Computed values

According to LDA, hexagonal Ru3Ga in P63/mmc has a net magnetic moment μ of 0.00 μ_B/atom.

According to PBE+D3(BJ), a nanosheet of 3R-niobium disulfide (3-layer-thick film) has a cleavage energy of 0.59 J m⁻².

According to PBE, monoclinic ordered HfMo0.5W0.5O5 in Cm has a ΔH_mix relative to HfMoO5 (Pm) and HfWO5 (Pm) of 1.308 meV/atom.

According to PBEsol, a neutral Cs vacancy defect (VCs) in vacancy-ordered double perovskite cesium platinum iodide (36-atom simulation cell) has an average outward displacement of the defect's nearest neighbors of 0.011 Å and a maximum host-atom displacement of 0.020 Å.

According to PBE0@PBE, monoclinic ordered Hf0.5Zr0.5O2(001) surface in P21/c (10.8 Å thick) has an ionization potential of 8.12 eV.

According to HSE06@PBE, a nanosheet of monoclinic ordered Bi2Se0.5S2.5 in Pm (layer count 1) (remark: doubtful) has an E_vac − E_CBM of 4.89 eV.

According to PBE, trigonal W2Cr2PN3 in P3m1 has a mean atomic volume of 10.2 Å³ per atom.

At the PBEsol level, Sb2SSeTe in P21/m (remark: without LO-TO splitting) shows a highest-frequency Γ mode without LO–TO splitting of 249 cm^-1.

At the PET-OMat-S (machine-learned potential) level, W3O8 in Cmmm shows a mean atomic volume of 12.1 Å³ per atom.

In experiments on CdS (phase not stated), the ionisation energy is 6.7 eV (single crystal, (110) face, 1x1 surface). At the HSE06@PBE level, zinc-blende cadmium sulfide(110) surface in F-43m (16.8 Å thick) shows an ionization potential of 6.66 eV.

At the PET-OMat-S (machine-learned potential) level, orthorhombic AgTaS3(110) surface in Cmcm (6.6 Å thick) shows a surface energy σ of 0.62 J m⁻².

According to PET-OMat-S (machine-learned potential), a vanadium-for-Zr substitution (site 2 of 4) in monoclinic Zr4PtPd3Si4 in Pm (sublattice concentration 1/8) has a substitution energy E_sub of 1.76 eV.

At the PBE level, orthorhombic ordered Ga0.5Al0.5N(010) surface in Pmc21 (16.3 Å thick) (remark: doubtful: it includes the strain energy of another functional's geometry) shows a surface energy σ of 1.82 J m⁻².

At the WC level, B2 TiZn(110) surface in Pm-3m (4.4 Å thick) (remark: doubtful: it includes the strain energy of another functional's geometry) shows a surface energy σ of 1.94 J m⁻².

At the PW91 level, orthorhombic ordered NbAs0.5P0.5 in Imm2 (remark: doubtful: it includes the strain energy of another functional's geometry) shows a ΔH_f of -0.85 eV/atom.

At the PBEsol level, trigonal Sn2PbS3(10-10) surface in P-3m1 (10.8 Å thick) shows an E_vac − E_CBM of 4.20 eV.

According to PBEsol, Sc2OSSe in P63mc has a directionally averaged hole effective mass (harmonic mean) of 0.429 m0, a G_H of 45.98 GPa, a Hill-averaged Young's modulus of 118.8 GPa, an elastic constant C11 of 180.6 GPa and an elastic constant C12 of 82.28 GPa.

At the PBE+D3(BJ) level, a sheet of NbWS4 in Pmma (1 layer) shows an E_vac − E_F of 5.87 eV.

At the PBE level, trigonal Cs2CoNiCl6 in P-3m1 shows a G_H of 7.08 GPa, a Hill-averaged Young's modulus of 18.30 GPa, a maximum phonon frequency at Γ (simulation cell) of 250.8 cm^-1, a maximum atom-resolved spin moment of 2.499 μB and a ΔH_mix relative to CsNiCl3 (P63/mmc) and CsCoCl3 (P63/mmc) of -1.875 meV/atom.

According to optB88-vdW, an Al-for-Ge substitution (AlGe) in tetragonal WGeSi in I4mm (sublattice concentration 1/9) (remark: doubtful: it includes the strain energy of another functional's geometry) has a substitution energy E_sub of -0.84 eV.

At the PBE level, orthorhombic Fe2PtNi(110) surface in Pmmm (4.3 Å thick) shows a DOS near E_F (about ±0.2 eV) of 1.105 states/eV per atom, a spin polarization near the Fermi level of -65.27 % and a maximum atom-resolved spin moment of 3.044 μB.

According to PBEsol, cubic LiRhAl2(110) surface in Fm-3m (10.6 Å thick) has a surface energy σ of 1.51 J m⁻².

At the PET-OMat-S (machine-learned potential) level, rhombohedral ordered Sn0.75Ge0.25Te in R3m shows a mean atomic volume of 32.5 Å³ per atom.

According to rev-vdW-DF2, the (010) surface of WMo in Cmmm (11.1 Å film) has a DOS near E_F (about ±0.2 eV) of 0.796 states/eV per atom.

According to optB88-vdW, the (001) surface of rock-salt PbSe in Fm-3m (12.4 Å film) has an ionization potential of 4.73 eV.

At the PBE level, rhombohedral ordered Cd0.5Zn0.5S(11-20) surface in R3m (5.9 Å thick) (remark: doubtful: it includes the strain energy of another functional's geometry) shows a surface energy σ of 0.45 J m⁻².

According to PBEsol, orthorhombic ordered Hf0.5Ti0.5O2(010) surface in P21212 (7.6 Å thick) has a surface energy σ of 1.40 J m⁻².

At the PBEsol level, rhombohedral HgSiN2 in R3m (remark: doubtful: the average over energy may be far from the value at the Fermi level itself, and can even change the other way) shows a DOS near E_F (about ±0.4 eV) of 0.096 states/eV per atom.

At the MACE-MPA-0 (machine-learned potential) level, Na12Au2CuAgO8 in Amm2 shows a bulk modulus B_0 of 37 GPa.

According to MACE-MPA-0 (machine-learned potential), rhombohedral ordered ScAl0.5Ga0.5O3 in R3 has a bulk modulus B_0 of 175 GPa.

According to PBE, a substitutional Mn atom (MnCu) in face-centered cubic copper (sublattice concentration 1/27) has a length of lattice vector a of 3.642 Å, a ⟨d_NN⟩ (dopant site, 12-fold coordination) of 2.585 Å and a relative variation of the volume per atom of 0.827 %.

At the revPBE+D3(BJ) level, a neutral Se-on-Si antisite in a sheet of HgSiCSe (under +1.5% of biaxial strain in its plane, 36-atom cell, from the pure elements) (remark: doubtful: it includes the strain energy of another functional's geometry) shows a formation enthalpy of -1.22 eV.